Calculated properties

Si (110) contacted by Mo3Ge
functional: r2SCAN
interface energy per unit area: 1.11 J m-2

AlGaN2 (10-10) contacted by ZrNi
functional: r2SCAN
interface energy per unit area: -0.14 J m-2

diamond (111) contacted by ZrRuSi
functional: r2SCAN
interface energy per unit area: 2.39 J m-2

Si (001) contacted by Os
functional: r2SCAN
interface energy per unit area: 0.87 J m-2

GaAs (001) contacted by Pd3Pb
functional: r2SCAN
interface energy per unit area: 0.35 J m-2

4H-SiC (0001) contacted by NbZn3
functional: r2SCAN
interface energy per unit area: 1.72 J m-2

AlGaN2 (10-10) contacted by Ta2C
functional: r2SCAN
interface energy per unit area: 0.78 J m-2

Si (110) contacted by Pt2Sn3
functional: r2SCAN
interface energy per unit area: 0.36 J m-2

ScNiSi on InGaAs2(001)
functional: r2SCAN
interface energy per unit area: 0.30 J m-2

VZn3 on ZnO(10-10)
functional: r2SCAN
interface energy per unit area: 1.32 J m-2

Si (001) contacted by TaSi2, with interfacial C
functional: r2SCAN
interface energy per unit area: 1.66 J m-2

VSi2 on c-BN(110)
functional: r2SCAN
interface energy per unit area: 3.83 J m-2

Ni3Sn4 on InGaP2(110)
functional: r2SCAN
interface energy per unit area: 0.78 J m-2

Si (001) contacted by Ca5Si3, with interfacial Ga
functional: r2SCAN
interface energy per unit area: 0.32 J m-2

Ga2AsP (110) contacted by TaRh3
functional: r2SCAN
interface energy per unit area: 0.55 J m-2

ZnS (001) contacted by Ti3Ir
functional: r2SCAN
interface energy per unit area: -0.02 J m-2

Ge (001) contacted by Ru
functional: r2SCAN
interface energy per unit area: 1.02 J m-2

Ga2AsSb (001) contacted by NbRh3
functional: r2SCAN
interface energy per unit area: 0.62 J m-2

ZnO (0001) contacted by Gd3Si5
functional: r2SCAN
interface energy per unit area: -2.95 J m-2

Si (110) contacted by IrSi, with interfacial Zn
functional: r2SCAN
interface energy per unit area: 0.99 J m-2

BeTe (001) contacted by ScGe
functional: r2SCAN
interface energy per unit area: 0.04 J m-2

AlAs (110) contacted by GdSi
functional: r2SCAN
interface energy per unit area: -0.62 J m-2

TiSi on BAs(110)
functional: r2SCAN
interface energy per unit area: -0.02 J m-2

NbRh3 on Cd2SeTe(001)
functional: r2SCAN
interface energy per unit area: 0.56 J m-2